DFT results

With rev-vdW-DF2, we obtain for SiH2I2* → SiHI2* + H* on Ni/Si-terminated NiSi(111) with 2.6 preadsorbed PF3 per nm² (slab cell with a surface area of 1.16 nm²) (remark: this method missed its lab check on clean surfaces' barriers; an adsorbed state may be short-lived; the barrier may be too high, as the path starts above the reactants' lowest state; the layer rearranges into a higher form than its reference, and a lower one may exist) an Ea,rev (from separately adsorbed products) of 2.06 eV.
Calculations on the reaction Si2H6* → 2 SiH3* on Si-terminated tetragonal MoSi2(112) precovered with 16.9 F per nm² (1.24 nm² cell) with rev-vdW-DF2 (remark: this method missed its lab check on clean surfaces' barriers; the surface itself rearranges; the layer rearranges into a higher form than its reference, and a lower one may exist; the layer has a lower arrangement that the search missed; may include a further rebuilding of the surface; only an estimate, as no saddle converged) yield an Ea,rev (from separately adsorbed products) of 2.88 eV.
Calculations on the TaF* → Ta* + F* elementary step on the (110) facet of Al3Ta (Al termination, 9.3 C/nm² precoverage) (slab cell with a surface area of 1.4 nm²) with optB88-vdW//rev-vdW-DF2 (remark: the same calculation in rev-vdW-DF2 missed its lab check on clean surfaces' barriers; the surface itself rearranges; the layer rearranges into a lower form than its reference; the layer has a lower arrangement that the search missed; the barrier may be too high, as the path starts above the reactants' lowest state; the saddle has no imaginary mode on a rigid slab; counts from the reactant's rearranged layer; the top may be too high, as its layer is in a higher form than the reactant's; the search may have missed a lower arrangement of the layer; may include a further rebuilding of the surface; the barrier may be too low, as DFT didn't follow the whole path) yield an Ea,rev (from separately adsorbed products) of 2.30 eV.
With r2SCAN+rVV10//rev-vdW-DF2, we obtain for SiH3CH3(a) → SiH2CH3(a) + H(a) on Si-terminated NbSi2(10-12) predosed to a coverage of 6.5 Br atoms/nm² (slab cell with a surface area of 1.53 nm²) (remark: the same calculation in rev-vdW-DF2 missed its lab check on clean surfaces' barriers; the surface itself rearranges) an Ea,rev (from separately adsorbed products) of 1.07 eV and a saddle-point energy with respect to the gaseous reactant of 0.50 eV.
Calculations on the reaction O3* → O2* + O* on Rh(111) precovered with 9.9 CO per nm² (1.01 nm² cell) with optB88-vdW//rev-vdW-DF2 (remark: the same calculation in rev-vdW-DF2 missed its lab check on clean surfaces' barriers) yield an Ea,rev (from separately adsorbed products) of 1.95 eV and a saddle-point energy with respect to the gaseous reactant of -2.21 eV.
Calculations on adsorbed Si3H8 → adsorbed SiH3SiHSiH3 + adsorbed H on Co/Si-terminated CoSi(100) bearing 1.3 iPr-amd ligands per nm² (1.56 nm² cell, iPr-amd: N,N'-diisopropylacetamidinate) with rev-vdW-DF2 (remark: this method missed its lab check on clean surfaces' barriers) yield an Ea,rev (from separately adsorbed products) of 0.09 eV and a saddle-point energy with respect to the gaseous reactant of -2.95 eV.
Calculations on the reaction SiH2I2* → SiH2I* + I* on Ru/Si-terminated CsCl-type RuSi(110) precovered with 6.2 CO per nm² (0.97 nm² cell) with rev-vdW-DF2 (remark: this method missed its lab check on clean surfaces' barriers; the saddle has no imaginary mode on a rigid slab) yield an Ea,rev (from separately adsorbed products) of 2.23 eV and a saddle-point energy with respect to the gaseous reactant of 0.17 eV.
Calculations on the reaction SiH3Cl* → SiH2Cl* + H* on Si-terminated TaSi2(10-12) precovered with 7.9 CH3 per nm² (1.53 nm² cell) with RPBE//rev-vdW-DF2 (remark: the surface itself rearranges; the layer has a lower arrangement that the search missed) yield an Ea,rev (from separately adsorbed products) of 1.00 eV.